| Crystal | Space group | Case | Method | Remark | Result |
|---|---|---|---|---|---|
| otherwise uncovered (001) face of silicon in its 2×1 reconstruction | - | band of the Si-Cl stretch of Cl bonded to Si (one mode per cell) at the reacting site before the step Cl* + H* → HCl(g) (at neighbouring atoms of two dimers in one row (Si-Cl and Sn-H)), cell covering 2.4 square nanometres | rev-vdW-DF2 | not checked against measurements | infrared intensity (per cell, field normal to the surface) 27 km/mol |
| AlN(10$\bar{1}$0) surface with every topmost Al capped by one NH$_2$ and every topmost N by one H | - | surface N atom (bonded to 2 H and Al, and to Zr of the adsorbate; 0.1 Å above the adsorbate-free surface's top heavy atom; one of 2 alike) beside intact adsorbed ZrCl4, at a coverage of 1.08/nm² | r2SCAN on r2SCAN+rVV10 geometries | - | Bader charge of N (ground state) -1.56 e; Bader charge of N (with the core hole, counting its charge) -1.42 e |
| a-InGaZnO$_4$ with each replaced O exchanged for 2 F, 0.9 per nm², starting from the bare surface | - | recoil ejection of F from the surface, kick along the outward normal to the F atom, which has 1 F-In and 1 F-Ga bonds to the surface and is outermost, 1.16 nm² cell at 0 K, one trajectory after a recoil of 6.613 eV | r2SCAN molecular dynamics | a learned potential made the glass | rise of the F (at 6.74 fs) 0.54 Å; rise of the F (at 14.35 fs) 1.07 Å; rise of the F (at 21.78 fs) 1.51 Å; rise of the F (at 32.32 fs) 2.04 Å; rise of the F (at 44.68 fs) 2.56 Å; rise of the F (at 58.57 fs) 3.07 Å |
| tungsten (W) | Im$\bar{3}$m | Zn randomly substituted for W, concentration of 12.0 per 100 host sites | DFT (PBEsol) | - | density 18.4 g/cm³; volume change from the perfect crystal with as many sites (uncertain by 0.5 points or more) -1.3 % |